DFT results

1. hexagonal Ge2Sb2Te5 (P-3m1): r2SCAN+D4 (remark: only rough, in a semimetal) ωp,mid/ωp,max (principal values) 1
2. In₆Ga (Pbcm): DFT-r2SCAN ωp,mid/ωp,max (principal values) 0.96, solar absorptance of a flat surface 12 %, visible light transmittance of a film 10 nm thick 14 %, Q_LSP (−ε′/ε″) at 633 nm 2.12, optical reflectivity at a wavelength of 633 nm 88 %, reflectance difference between polarizations at 633 nm 5 points
3. La₂AlI₃ (P6̄m2): DFT-r2SCAN ωp,mid/ωp,max (principal values) 1, solar absorptance of a flat surface 74 %, visible light transmittance of a film 200 nm thick 2 %, Q_LSP (−ε′/ε″) at 555 nm 0.00, optical reflectivity at a wavelength of 555 nm 20 %, reflectance difference between polarizations at 555 nm 2 points
4. Y₂Te₇ (Cmcm): DFT-r2SCAN ωp,mid/ωp,max (principal values) 1, solar absorptance of a flat surface 41 %, visible light transmittance of a film 10 nm thick 68 %, Q_LSP (−ε′/ε″) at 633 nm 1.70, optical reflectivity at a wavelength of 633 nm 65 %, reflectance difference between polarizations at 633 nm 60 points
5. Si₂As₂Te₅ (P3̄m1): r2SCAN+D4 (remark: only rough, in a semimetal) ωp,mid/ωp,max (principal values) 1
6. CaZrTiN₃ (P3m1): r2SCAN+rVV10 ωp,mid/ωp,max (principal values) 1, solar absorptance of a flat surface 60 %, visible light transmittance of a film 10 nm thick 64 %, Q_LSP (−ε′/ε″) at 1550 nm 0.05, optical reflectivity at a wavelength of 1550 nm 70 %, reflectance difference between polarizations at 1550 nm 9 points
7. Ho₃MgBi₅ (P6₃/mcm): DFT-r2SCAN ωp,mid/ωp,max (principal values) 0.72, solar absorptance of a flat surface 44 %, visible light transmittance of a film 10 nm thick 21 %, Q_LSP (−ε′/ε″) at 633 nm 0.00, optical reflectivity at a wavelength of 633 nm 55 %, reflectance difference between polarizations at 633 nm 4 points
8. silicon sesquitelluride (P6₃/mmc): DFT-r2SCAN ωp,mid/ωp,max (principal values) 1, solar absorptance of a flat surface 54 %, Q_LSP (−ε′/ε″) at 1550 nm 0.06, optical reflectivity at a wavelength of 1550 nm 63 %, reflectance difference between polarizations at 1550 nm 33 points
9. Mg₂Ga₄Sn (I4/mmm): DFT-r2SCAN ωp,mid/ωp,max (principal values) 1, solar absorptance of a flat surface 31 %, visible light transmittance of a film 10 nm thick 9 %, Q_LSP (−ε′/ε″) at 300 nm 1.72, optical reflectivity at a wavelength of 300 nm 77 %, reflectance difference between polarizations at 300 nm 2 points
10. Sr₂C₃ (I4̄3d), wavelength: 633, thickness: 10: DFT-PBEsol (remark: only rough, in a semimetal) ωp,mid/ωp,max (principal values) 1
11. beta-Ta (P42/mnm): DFT-r2SCAN ωp,mid/ωp,max (principal values) 0.86, solar absorptance of a flat surface 36 %, visible light transmittance of a film 200 nm thick 0.00 %, Q_LSP (−ε′/ε″) at 555 nm 0.12, optical reflectivity at a wavelength of 555 nm 60 %, reflectance difference between polarizations at 555 nm 2 points
12. rock-salt YTe (Fm-3m): r2SCAN+rVV10 ωp,mid/ωp,max (principal values) 1, solar absorptance of a flat surface 41 %, visible light transmittance of a film 200 nm thick 1 %, Q_LSP (−ε′/ε″) at 555 nm 0.25, optical reflectivity at a wavelength of 555 nm 29 %, reflectance difference between polarizations at 555 nm 0 points
13. MgAgAu₁₄ (P4/mmm): r2SCAN+rVV10 ωp,mid/ωp,max (principal values) 1, solar absorptance of a flat surface 20 %, visible light transmittance of a film 10 nm thick 60 %, Q_LSP (−ε′/ε″) at 633 nm 4.60, optical reflectivity at a wavelength of 633 nm 90 %, reflectance difference between polarizations at 633 nm 1 points
14. LuSe₂ (P4/nmm): DFT-r2SCAN ωp,mid/ωp,max (principal values) 1, solar absorptance of a flat surface 46 %, Q_LSP (−ε′/ε″) at 1064 nm 6.11, optical reflectivity at a wavelength of 1064 nm 72 %, reflectance difference between polarizations at 1064 nm 69 points
15. VB₄ (Pnnm): DFT-r2SCAN ωp,mid/ωp,max (principal values) 0.75, solar absorptance of a flat surface 48 %, visible light transmittance of a film 10 nm thick 24 %, Q_LSP (−ε′/ε″) at 350 nm 0.00, optical reflectivity at a wavelength of 350 nm 41 %, reflectance difference between polarizations at 350 nm 19 points
16. Nb₂ON₂F (P1̄): DFT-r2SCAN ωp,mid/ωp,max (principal values) 0.75, solar absorptance of a flat surface 70 %, visible light transmittance of a film 10 nm thick 76 %, Q_LSP (−ε′/ε″) at 633 nm 0.00, optical reflectivity at a wavelength of 633 nm 17 %, reflectance difference between polarizations at 633 nm 11 points